Simulation summary

[HSE06] (11-20) LaPO4 surface [P6222], terminated by a half-occupied layer of O over a half-occupied layer of O, a half-occupied layer of La2P2, a half-occupied layer of O, 2 O, a half-occupied layer of O and LaP, from the bulk band edges: electron affinity χ = 1.36 eV
[r2SCAN+U] CaFeGe2O6 [C2/c]: heat of formation = -2.21 eV per atom